Q: What does RPBE on rescaled r2SCAN geometries give for a free-standing (01-12) nanofilm (thickness 1.48 nm) of Al3Pt2 (space group P-3m1) (21 atomic layers) (remark: not checked against measurements)?
A: The excess energy with respect to bulk at 0 K is 0.188 eV/atom and the energy relative to bulk, normalised to the nominal surface area (T = 0 K) is 1.36 J/m².

Q: What does DFT (r2SCAN) give for a freestanding NW (wire axis ∥ [110], D = 0.45 nm) of AlOs (space group Pm-3m) (5 atoms per repeat, as Al3Os2) (remark: not checked against measurements; partly reconstructed from the ideal cut; magnetic here, unlike the bulk, perhaps spuriously)?
A: The per-atom excess energy E_exc vs. bulk (0 K, extra atoms vs. Al metal) is 1.787 eV/atom and the excess energy per unit nominal surface area at 0 K with metallic aluminum as the reference for surplus atoms is 2.39 J/m².

Q: What does DFT (r2SCAN) give for a freestanding NW (wire axis ∥ [111], D = 0.77 nm) of triniobium aluminide (space group Pm-3n) (24 atoms per repeat, as Al6Nb18) (remark: not checked against measurements; magnetic here, unlike the bulk, perhaps spuriously)?
A: The excess energy with respect to bulk at 0 K is 1.300 eV/atom and the energy relative to bulk, normalised to the nominal surface area (T = 0 K) is 2.28 J/m².

Task: estimate the DFT (r2SCAN) result for a free-standing 0.77 nm diameter [110] nanowire of AuAl2 (space group Fm-3m) (11 atoms per repeat, as Al7Au4) (remark: not checked against measurements).
Answer: per-atom excess energy E_exc vs. bulk (0 K, extra atoms vs. Au metal) 0.745 eV/atom and excess energy per unit nominal surface area at 0 K with metallic gold as the reference for surplus atoms 1.28 J/m²